Calculated properties

single Sb adatom at a triangular-microfacet step edge (B step) on the (0001) face of Ti by r2SCAN+rVV10 (remark: not checked against measurements) → adsorption energy of the adatom attached to the step from the lower terrace, free-atom reference (negative = bound) -5.292 eV
single Sn adatom at a triangular-microfacet step edge (B step) on the (0001) face of Ru by RPBE (remark: the same calculation in r2SCAN+rVV10 missed its lab check on metal adatoms) → adsorption energy of the adatom attached to the step from the lower terrace, free-atom reference (negative = bound) -4.449 eV